First-principles data

[RPA@r2SCAN] Ta2Au (Fmmm): heat of formation = -0.1 eV/atom
[DFT (PBEsol)] NiCuAsO (P4/nmm): heat of formation = -0.3 eV/atom
[MS-PBEl] Nb3Fe2Au (P4/mmm) (remark: doubtful: it includes the strain energy of another functional's geometry): heat of formation = -0.1 eV/atom
[PET-OMat-S (machine-learned potential)] Ti2NbVSi4 (Pmmm): heat of formation = -0.4 eV/atom
[DFT (PBEsol)] Cu2HgGeSe2Te2 (C2): heat of formation = -0.2 eV/atom
[r2SCAN meta-GGA] CaIn2Se4 (P-42m): heat of formation = -1.1 eV/atom
[r2SCAN-L] 1T-TaSe2 (P-3m1) (remark: doubtful: it includes the strain energy of another functional's geometry): heat of formation = -0.9 eV/atom
[PET-OMat-S (machine-learned potential)] MgHg2Zn2Te5 (R3m), 21% unlike-species pairs, R3m ordering: heat of formation = -0.4 eV/atom
[DFT (PBEsol)] NaBe4Sb3 (R-3m): heat of formation = 0.1 eV/atom
[HSE06 hybrid DFT] NaLuRhSb (P-42m) (remark: doubtful: it includes the strain energy of another functional's geometry): heat of formation = -0.6 eV/atom
[r2SCAN meta-GGA] BaLaFeHfO6 (I-4) (remark: not the ground state): heat of formation = -3.2 eV/atom
[r2SCAN meta-GGA] AuSbO2 (P63/mmc) (remark: doubtful): heat of formation = -0.6 eV/atom
[r2SCAN meta-GGA] IrO2 (P42/mnm): heat of formation = -0.9 eV/atom [measured: formation enthalpy -240.16 kJ/mol (298 K)]
[DFT (PBEsol)] CaAu4P2 (Cmmm): heat of formation = -0.4 eV/atom
[DFT (PBEsol)] CoIrGe2 (P21): heat of formation = -0.2 eV/atom
[rev-vdW-DF2] WHfS4 (P-6m2): heat of formation = -1.2 eV/atom